Computed values

Calculations on an O atom (bonded to 1 In, 1 Ga and 2 Zn at 1.87 to 2.15 Å) in amorphous InGaZnO_x (In/Ga/Zn molar ratio 5/1/6) (defect-free, quenched sample 5) with r2SCAN with semicore states (remark: such values missed their lab check; a learned potential made the glass) yield a ¹⁷O C_Q of 1.70 MHz. With PBEsol on HSE06 geometries, we obtain for an Ag_Ga center in gallium mononitride (GaN) (charge -1, spin 1/2, about C3v symmetry, nucleus: N with 4 Ga at 1.96 Å, 5.35 Å from the atom with the most spin) an isotropic ¹⁴N hfcc of 6.31 MHz, an axial part b of the ¹⁴N hyperfine interaction (A∥ = a_iso + 2b) of 0.40 MHz, a ¹⁴N quadrupole coupling constant e²qQ/h of 0.08 MHz and a Voronoi spin population of the atom of 0.011 electrons. With LAK ΔSCF on r2SCAN geometries, we obtain for an In atom (with a share of the trapped electrons; neighbours O at 2.05, 2.21, 2.36 and 2.43 Å; nearest metal Ga at 2.70 Å; 1.79 Å from the defect) at an O vacancy holding one H (charge -1; as H on metal; the missing O was bonded to 3 In and 1 Ga; nearest metals In at 1.8 Å, Ga at 1.9 Å, In at 2.4 Å, In at 2.8 Å and In at 3.4 Å) in amorphous InGaZnO_x (In/Ga/Zn molar ratio 10/1/1) (remark: not checked against measurements; a learned potential made the glass; it may ionize in a larger cell; metals trap two of the electrons, and in HSE06 such forms are almost never as stable as charge +1; without the cell's charged background, about 0.2 eV higher per unit of positive charge) an In 3d binding energy relative to the average for indium in the defect-free film of -0.36 eV. Calculations on the reaction CuI* → Cu* + I* on Al-terminated θ-CuAl2(001) precovered with 15.7 Al per nm² (1.46 nm² cell) with r2SCAN+rVV10//rev-vdW-DF2 (remark: this method puts whole depositions too far uphill; the surface itself rearranges; it may split as it lands; an adsorbed state may be short-lived) yield a reaction energy for separately adsorbed reactants and products of -0.09 eV. Calculations on the band of the antisymmetric Si-C stretch of CH3 bonded to Si (mixed with the rock of CH3 bonded to Si; skeletal bend at Si bonded to two C and two O; one mode per cell) at the reacting site after the step O-H* + SiMe3(OMe) → O-SiMe2(OMe)* + CH4 on α-cristobalite SiO2(101) with a single-silanol density of 4.9 nm⁻² (1.6 nm² cell) with rev-vdW-DF2 (remark: the product may have lower forms) yield a d_avg of the bonds involved in the stretching mode of 1.856 Å. Calculations on a C_O-H_i pair in α-aluminum(III) oxide (net spin 1 μB at charge 0 and 0 μB at charge -1) with DD-r2SCAN (remark: such values missed their lab check) yield an E(q = 0, R_eq of q = -1) − E(q = 0, R_eq of q = 0) of 1.59 eV, a Huang–Rhys factor S for relaxation in charge state 0 from the geometry of charge state -1 of 20, an accepting-mode phonon energy ħΩ for charge state 0, along the 0/-1 configuration coordinate of 72 meV, an E(q = -1, R_eq of q = 0) − E(q = -1, R_eq of q = -1) of 1.75 eV, a Huang–Rhys factor S for relaxation in charge state -1 from the geometry of charge state 0 of 22 and an accepting-mode phonon energy ħΩ for charge state -1, along the 0/-1 configuration coordinate of 75 meV. With r2SCAN+rVV10, we obtain for a shorted capacitor of wurtzite Al0.67Sc0.33N (0001) between a platinum (111) bottom electrode and a palladium (111) top electrode (8 cation planes thick, ordered alloy with zigzag chains of the rarer cation, fcc Pt and fcc Pd strained to fit the film, abrupt single-domain model, at the top electrode) (remark: this method missed its lab check; includes any change in the interface's bonding) an electron barrier with polarization pointing away from the electrode minus that with it pointing toward the electrode of 0.25 eV and a λ_eff of 0.011 Å. With r2SCAN+rVV10, we obtain for the reaction HBr(g) → Br(surface) + 1/2 H2(g) on niobium (110) surface, bare before adsorption, with 13.0 × 10¹⁴ Br atoms/cm² adsorbed (0.92 nm² cell) (remark: this method missed its lab check; a rebuilt layer, which a real surface needn't reach) an avg. reaction energy, zero to current coverage of -1.93 eV. Calculations on a primary C recoil in carborundum (SiC) (space group P6_3mc) (4H polytype, on one of the polytype's inequivalent sites, bonded to 4 Si, 192-atom cell at 0 K, kicked along [-1 0.52 0.48 0.73], 45° from pointing at a bonded neighbour, on a line that passes 0.9 Å from the Si atom 4.3 Å ahead, one trajectory after a recoil of 27.1 eV) with RPBE on r2SCAN geometries (remark: not checked against measurements; run without spin, though a magnetic state lies lower) yield a stored defect energy after relaxation of 11.00 eV. Calculations on the reaction CH3* → CH3(g) (desorption of a radical) at a surface In atom on otherwise clean InSb(110) (a neighbouring Sb bears nothing, 1.80 nm² cell) with r2SCAN+rVV10 yield an In–C bond length in the reactant state, before scission of 2.17 Å. With optB88-vdW//rev-vdW-DF2, we obtain for the H-transfer step from adsorbed Pt(CH2CHCH2) to the Pt(111) surface, Pt(CH2CHCH2)* → Pt(CH2CCH2)* + H* (remark: this method puts whole depositions too far uphill) a reaction energy for separately adsorbed reactants and products of 0.39 eV. Calculations on a Hf atom (in C11H24HfN3; bonded to 3 N and 5 C, and to O of the surface) of reacted HfCp(NMe2)3 (turned into C11H24HfN3 (with H from the slab, on Hf and O)) on hydroxyl-covered monoclinic HfO2(001) with a bridging OH density of 7.6 × 10¹⁴ cm⁻² (coverage 0.95 per nm²) with HSE06 ΔSCF on r2SCAN+rVV10 geometries (remark: its lab check passed, but had no case like this; its calibration, in a metal, may not carry over; other products may be lower; less sure for a transition metal in a compound) yield a binding energy E_b of the hafnium 4f7/2 level with respect to the vacuum level of the surface without adsorbates (calibrated to one measured line) of 21.82 eV.